At the WC level, Mg2Si in #225 (+2% isotropic strain within the (001) plane) shows a computed band gap of 0.00 eV. As measured, unstrained Mg2Si (antifluorite, Fm-3m) has a band gap of 0.78 eV.